With r²SCAN+U, we obtain for Mn2AsO6 (P1) a magnetic moment per atom of 0.0 μ_B/atom. With r²SCAN+U, we obtain for Cr3BO6 (Pnma) a maximum atomic magnetic moment μ_max of 2.34 μ_B, a magnetization of 0.00 T and an energy change from FM to the most stable non-FM ordering of -21 meV per magnetic atom. Calculations on CuNaI2 (I-42d) with DFT (r2SCAN) yield a volume per atom of 35 Å^3/atom. Calculations on AlMg3BN4 (P2/m) with DFT (PBE) yield a formation energy per atom of -1.0 eV/atom. With DFT (r2SCAN), we obtain for ZnMnPt2O6 (Cmmm) (remark: the magnetic order is undecided) a magnetic moment per atom of 0.3 μ_B/atom. With DFT (r2SCAN), we obtain for Pd3F10 (C2/m) a density of 4.61 g/cm³, an energy above the convex hull of competing phases of 51 meV per atom, an E_coh of 3.01 eV/atom and a N(EF) of 0.16 per eV per atom. Calculations on HgLi3N (Pm-3m) with DFT (r2SCAN) yield a formation energy per atom of -0.3 eV/atom. With G₀W₀@r²SCAN, we obtain for ZnDyCsSe3 (Cmcm) (remark: 4f levels left out) a smallest direct quasiparticle gap from G0W0 on top of r2SCAN of 3.81 eV and a difference between the direct and fundamental band gaps (G0W0 from r2SCAN) of 0.01 eV.